Simulation summary

compound, case, method, remark, result
single-silanol-terminated (101) surface of α-cristobalite SiO2 with a hydroxyl density of 4.9 nm⁻², "etch step (*O)SnF3 + H2O(g) → *OH + SnF3(OH)(g) (H2O breaking the last Sn-O back bond; once the site has reacted with 2 HF; Sn in place of the reacting Si atom; the site also has a dative bond to *OH), supercell cross-section 1.63 nm²", RPBE//r2SCAN+rVV10, not checked against measurements; other bonds change too, net energy change from isolated reactants to isolated products 0.18 eV; final-state energy relative to the separated reactants (products still adsorbed) -0.48 eV
dimerized Si0.5Ge0.5(100)-(2×1) with all dimer atoms singly capped by hydrogen, "etch step (*Si)Ge(OH)3 + H2O(g) + H2O(g) → *SiH + Ge(OH)4(g) + H2O(g) (H2O breaking the last Ge-Si back bond, with a second H2O as the proton's relay; once the site has reacted with 2 H2O), reaction site: Ge, initial bonds to O: 1.78, 1.79 and 1.80 Å, to Si: 2.40 Å, bond broken: 2.40 Å, cell area: 1.22 nm²", rev-vdW-DF2//r2SCAN+rVV10, not checked against measurements; may include the relief of strain in an etched pit; one random arrangement of the alloy, net energy change from isolated reactants to isolated products 0.12 eV; final-state energy relative to the separated reactants (products still adsorbed) -0.79 eV; energy cost of releasing both volatile products from the surface into the gas phase 0.91 eV
Si3H8* → SiH3SiH2SiH2* + H* step on a NiSi(111) slab with Ni/Si termination and 1.3 iPr-amd per nm² already adsorbed, "1.54 nm² cell, iPr-amd: N,N'-diisopropylacetamidinate", RPBE//rev-vdW-DF2, "not checked against measurements; an adsorbed state may be short-lived; only a state on top of the layer, and a chemisorbed one may have been missed; it may split as it lands", energy of reaction with all species adsorbed separately -0.14 eV
amorphous SiOCN with 11 at.% H (Si40O40N18C10H14 model), "reaction Si-N + H2S → Si-SH + H-N of one molecule with one Si-N bond, average of 3 typical bonds", rev-vdW-DF2 on r2SCAN+rVV10 geometries, the same calculation in r2SCAN+rVV10 missed its lab check on reaction energies; the glass is a bond-switching model; at some sites the attacked bond doesn't fully break, overall reaction energy from the free gas molecule and guest-free glass to the product (negative if downhill) 1.48 eV